Simulation summary

When F on O's site next to interstitial H in alpha-quartz SiO2 (P3221) (charge -1, spin 1/2, about C1 symmetry) is calculated with DD-PBE0 on HSE06 geometries (remark: this charge is never the stable one), the combined contribution of all fluorine atoms to the net spin magnetisation is 0.04 electrons, the combined contribution of all hydrogen atoms to the net spin magnetisation is 0.24 electrons, the combined contribution of all oxygen atoms to the net spin magnetisation is 0.20 electrons and the combined contribution of all silicon atoms to the net spin magnetisation is 0.53 electrons.